Calculated properties

1. tetragonal La₁₁In₆Si₄ (I4/mmm): r²SCAN first-neighbor distance r(La–Si) 2.97 Å, In–In nearest-neighbor distance 3.07 Å, first-neighbor distance r(La–In) 3.30 Å
2. monoclinic NaFeV₂O₇ (C2): r2SCAN+U Fe 3d PDOS per atom integrated over occupied states 5.6, normalized first moment of the occupied Fe 3d projected density of states about the VBM -5.50 eV, V 3d PDOS per atom integrated over occupied states 2.9, normalized first moment of the occupied V 3d projected density of states about the VBM -3.11 eV, O 2p PDOS per atom integrated over occupied states 4.9, normalized first moment of the occupied O 2p projected density of states about the VBM -2.14 eV
3. orthorhombic CaScNi₁₀ (Pmmm): r2SCAN+SOC orbital moment of Sc for a-axis magnetisation -0.004 μB, m_orb(Sc) for M ∥ b -0.003 μB
4. orthorhombic YSeCl (Pmmn): r2SCAN+rVV10 E_hull 11 meV per atom, cohesive energy of the solid 5.20 eV/atom, mass density 3.94 g/cc
5. Hf2NiSi (P21/m): r²SCAN Vzz at the Ni nucleus -1.16 ×10²¹ V/m², Ni-site field-gradient asymmetry parameter 0.72, unsigned quadrupole coupling constant (QCC) of Ni 4.56 MHz, position of the highest-frequency peak in the nickel NQR spectrum 2.47 MHz, Vzz at the Si nucleus -0.65 ×10²¹ V/m², Si-site field-gradient asymmetry parameter 0.11
6. monoclinic UOIBr₂ (C2/m): r2SCAN+rVV10 U 6d PDOS per atom integrated over occupied states 1.9, normalized first moment of the occupied U 6d projected density of states about the VBM -3.81 eV, U 5f PDOS per atom integrated over occupied states 2.7, normalized first moment of the occupied U 5f projected density of states about the VBM -1.53 eV, O 2p PDOS per atom integrated over occupied states 4.5, normalized first moment of the occupied O 2p projected density of states about the VBM -4.49 eV
7. tetragonal MgNiZn₂ (I4/mmm): r²SCAN unsigned quadrupole coupling constant (QCC) of Ni 1.29 MHz, position of the highest-frequency peak in the nickel NQR spectrum 0.643 MHz, Vzz at the Zn nucleus -3.05 ×10²¹ V/m², Zn-site field-gradient asymmetry parameter 0.00, unsigned quadrupole coupling constant (QCC) of Zn 9.00 MHz, position of the highest-frequency peak in the zinc NQR spectrum 2.70 MHz
8. rhombohedral CaCeN₂ (R3̄m): r²SCAN formation energy from the elements -1.5 eV/atom
9. trigonal HfTiAs₂ (P3̄m1): r²SCAN CIE L* 74, a* value 0.00, color parameter b* 6, C* value in CIELAB color space 6
10. monoclinic Ti₂Se₃S (Pm): r2SCAN+rVV10 ε2 at 3 eV excluding the intraband (Drude) term 6.5, ε2 at 5 eV excluding the intraband (Drude) term 8.4
11. monoclinic LaY₃Sc₄O₁₂ (Pm): r²SCAN b-axis hole mass mh,b 1.0 m0, effective hole mass along a direction tilted 15° from the c axis 4.0 m0, hole effective mass at 15° from the a* axis 4.6 m0
12. tetragonal Ta₄Ru (I4/m): r²SCAN Vzz at the Ta nucleus 8.10 ×10²¹ V/m², Ta-site field-gradient asymmetry parameter 0.21, unsigned quadrupole coupling constant (QCC) of Ta 621 MHz, position of the highest-frequency peak in the tantalum NQR spectrum 132 MHz, Vzz at the Ru nucleus 5.69 ×10²¹ V/m², Ru-site field-gradient asymmetry parameter 0.00